First-principles data

Q: What does r2SCAN give for the (100) surface of Rb2MoO4 in Fd-3m?
A: The specific surface energy is 0.25 J m⁻².

Q: What does r2SCAN give for B2O6RhY in C2/c?
A: The shear elastic modulus is 116 GPa and the modulus of elasticity is 295 GPa.

Q: What does HSE06 give for Al2CdP4Si in I-42m?
A: The calculated band gap E_g is 2.33 eV.

Q: What does r2SCAN give for CdGa12K4P4Sb6 in I-43m?
A: The calculated density is 4.89 g/cc, the ΔE vs. competing phases is 27 meV per atom and the E_coh per atom is 2.88 eV per atom.

Task: estimate the r2SCAN+rVV10 result for CoNdO9PbSrTi2 in P3c1.
Answer: cell volume per atom 11.4 A^3/atom

Task: estimate the DD-RSH-CAM with spin-orbit coupling result for Rb2TaSbO6 in Fm-3m.
Answer: calculated band gap E_g 5.14 eV

Q: What does HSE06 give for B6Cs4Sb11 in R3?
A: The calculated min. direct gap is 1.10 eV, the calculated density is 4.23 g/cc and the ΔE vs. competing phases is 46 meV per atom.

Task: estimate the r2SCAN, quasi-harmonic to first order result for Co3Ga16Y4 in P4/mmm.
Answer: direction-averaged linear expansion coefficient α_L(300 K) computed with the r2SCAN functional 12.8 ppm/°C, linear thermal expansivity α averaged from 300 K to 1000 K using the r2SCAN meta-GGA 13.4 ppm/°C, Grüneisen γ (300 K, r²SCAN) 1.58 and (∂P/∂T)_V at room temperature (r2SCAN) 3.63 MPa/K